At the r2SCAN+SOC level, a neutral Ca vacancy defect in Pt₃CaB (space group Pm, #6) (pure-element reservoirs, 30-atom supercell) (remark: doubtful: it includes the strain energy of another functional's geometry) shows an energy of formation of 3.39 eV.

At the DFT (r2SCAN) level, ordered InAs₀.₈₇₅Sb₀.₁₂₅ (space group P4̄m2, #115) shows an a-axis lattice constant of 8.729 Å and a lattice parameter c of 6.158 Å.

At the r2SCAN+D3(BJ) level, a substitutional Ge impurity at the P site (site 2 of 6) in Mo₃WP₆As₂ (space group Cm, #8) (1 in every 18 substituted) shows a substitution energy E_sub of 1.13 eV.

At the SCAN level, Y₂La₂Ba₃O₉ (space group R3, #146) (remark: doubtful: it includes the strain energy of another functional's geometry) shows an E_f of -3.49 eV per atom.

According to DFT-PBEsol, a neutral Ge vacancy defect in Zr₃Ge₂ (space group P4/mbm, #127) (cell size N_atoms = 30) has an electronic density of states near the Fermi level (within about 0.4 eV) of 0.796 states/eV per atom.

At the DFT (LDA) level, a neutral Ru vacancy defect in CoRuTiGe (space group F4̄3m, #216) (cell size N_atoms = 32) shows an electronic density of states near the Fermi level (within about 0.4 eV) of 0.738 states/eV per atom, a degree of spin polarisation around EF of 26.37 %, a cell spin magnetic moment of 5.659 μB and a largest local spin magnetic moment μ_spin of 0.710 μB.

At the PET-MAD-S 1.6 (machine-learned potential) level, GaMg₂Ge (space group P2₁/m, #11) shows a min. optical phonon freq. at Γ (imag. as negative) of 75.04 cm⁻¹.

At the HSE06+D3(BJ) level, a substitutional Cl impurity at the S site (site 4 of 4) in Pt₅S₄Se₃Te₃ (space group P1, #1) (1 in every 8 substituted) shows a substitution energy E_sub of 0.55 eV.